Simulation summary

| Compound | Space group | System | Method | Remark | Result |
|---|---|---|---|---|---|
| A15 Cr$_{3}$Ir | - | Pt$_{Ir}$, on 1 of 8 sublattice sites | BEEF-vdW | - | substitution energy E$_{sub}$ 0.31 eV |
| La2InGa | Fm-3m | (110) surface, 13.5 Å film | GGA-PBEsol | - | surface energy σ 0.93 J/m^2 |
| tetragonal CaPdAlSi$_{2}$ | #119 | - | r²SCAN | - | DOS within ~0.4 eV of E$_{F}$ 0.200 states/eV per atom |
| tetragonal LaRhPdSi$_{2}$ | #119 | neutral Si$_{i}$, 25-atom supercell, referenced to the pure elements | HSE | doubtful: it includes the strain energy of another functional's geometry | formation energy E$_{f}$ 2.00 eV |
| TaRuRhGe | I-4m2 | (100) surface, 6.0 Å film | r²SCAN | - | surface energy σ 2.49 J/m^2 |
| tetragonal Zr$_{2}$Ru$_{3}$In | #123 | neutral V$_{Zr}$, supercell size: 24 atoms | r²SCAN | - | mean outward NN displacement Δr around the defect -0.017 Å; maximum atomic displacement in the host lattice 0.133 Å |
| tetragonal AgCu$_{2}$Al$_{2}$ | #127 | - | PET-OMat-S (machine-learned potential) | - | formation energy from the elements -0.11 eV/atom |
| hP12-WB$_{2}$ | - | Bi$_{W}$, on 1 of 16 sublattice sites | vdW-DF3-opt2 | doubtful: it includes the strain energy of another functional's geometry | substitution energy E$_{sub}$ 7.34 eV |